Simulation summary

1. Fe2SiP [Pmc21], no spin: DFT-PBE a 2.867 Å, b-axis lattice constant 5.945 Å, c-axis length 5.325 Å, density 6.247 g cm⁻³, average nearest-neighbour interatomic distance 2.263 Å
2. hexagonal MoWTe4 [P-6m2, No. 187]: DFT (LDA) bulk modulus B0 46 GPa
3. monoclinic W2GaCuO8 [P2, No. 3]: DFT-PBE cell volume per atom 11.1 Å3/atom
4. In3GaSe3S [P3m1]: GW (G₀W₀@PBE) computed band gap 1.07 eV
5. hexagonal ReMoS4 [P-6m2, No. 187]: rev-vdW-DF2 ΔHf -0.71 eV atom⁻¹
6. GaAl6PAs6 [Imm2], +4.5% shear strain between [010] and [100]: LAK directional harmonic mean hole mass ⟨1/mh*⟩⁻¹ 0.304 mₑ
7. ZrPbBr6, 2D form: HSE06@PBE computed band gap 4.06 eV
8. orthorhombic Zn3MgO4 [Amm2, No. 38], -1.6% axial strain in the [010] direction: rigid-ion Morse (force field) cell volume per atom 11.7 Å3/atom
9. BaCaHf2O6 [Imm2]: DFT-PBEsol ΔHf -3.46 eV atom⁻¹
10. cubic RuMoSi [F-43m, No. 216]: MACE-MPA-0 (machine-learned potential) shear modulus (VRH average) 75.90 GPa, E_VRH 204.7 GPa, elastic stiffness constant C11 295.8 GPa, elastic stiffness constant C12 190.1 GPa, elastic stiffness constant C44 96.75 GPa, polycrystalline Poisson's ratio ν (Hill average) 0.349
11. alpha-AlLiO2, (0001) plane strained biaxially by +1%: HSE06@PBE computed band gap 7.71 eV
12. ZrHfS4, 2D form: HSE06@PBE computed band gap 2.08 eV
13. 2H-Si, (0001) plane strained biaxially by -0.75%: modified Tersoff (force field) elastic strain energy 1.615 meV/atom, average of the two in-plane principal stresses (tension taken as positive) -1.744 GPa
14. orthorhombic ZrMnO2Br2 [Pmm2, No. 25]: r2SCAN+rVV10 net spin moment 0.00 μ_B/atom
15. TiW3Co8 [P-4m2]: DFT-r2SCAN (remark: doubtful) net spin moment 1.03 μ_B/atom
16. orthorhombic HfSi2O6 [C222, No. 21]: DFT-PBEsol cell volume per atom 17.0 Å3/atom
17. orthorhombic GeSc2SeTe3 [Imm2, No. 44], -0.75% axial strain in the [001] direction: DFT-PBEsol (remark: doubtful: the gap is so narrow that the bands may be crossed or inverted) computed band gap 0.08 eV
18. Sn2CGe [P3m1]: DFT-PBEsol D(E) averaged from about 0.2 eV below to about 0.2 eV above EF 0.233 states/eV per atom, mean magnitude of the group velocity on the Fermi surface 3.899 10⁵ m/s
19. monoclinic BiTl2SbS4 [C2/m, No. 12], shear strain of +1.5% between the [100] and [010] directions: DFT-HSE06 computed band gap 0.41 eV
20. Cu2InGaO4 [P-3m1], at 3 GPa: revTPSS computed band gap 0.52 eV
21. fcc Cu: DFT (LDA) D(E) averaged from about 0.2 eV below to about 0.2 eV above EF 0.297 states/eV per atom, mean magnitude of the group velocity on the Fermi surface 10.95 10⁵ m/s
22. InYAl2N4 [P-42m]: DFT-PBEsol cell volume per atom 13.3 Å3/atom
23. L10 PtCo [P4/mmm, No. 123]: DFT-PBEsol D(E) averaged from about 0.2 eV below to about 0.2 eV above EF 1.106 states/eV per atom, mean magnitude of the group velocity on the Fermi surface 3.952 10⁵ m/s, spin polarization near EF -61.51 %, shear modulus (VRH average) 125.8 GPa, E_VRH 323.7 GPa, elastic stiffness constant C11 486.0 GPa; vs observed: PtCo (phase not stated): Young's modulus = 196.13 GPa (tempered after quenching, partly ordered)
24. rhombohedral Ni3VLi3O8 [R-3m, No. 166]: r2SCAN+rVV10 D(E) averaged from about 0.4 eV below to about 0.4 eV above EF 0.352 states/eV per atom, spin polarization near EF 98.34 %, largest on-site spin moment 1.147 Bohr magnetons